First-principles data

[HSE06 at r2SCAN's lattice] HfZrO4 in Pc, interstitial H next to interstitial O, polar orthorhombic phase, Hf and Zr in alternate (001) planes, charge -3, C1 symmetry: minimum H-Zr bond distance at the defect in the 96-site cell with one k-point = 1.922 Å, average O–Zr bond length (2 bonds of the defect O, 96-site supercell, single k-point) = 2.060 Å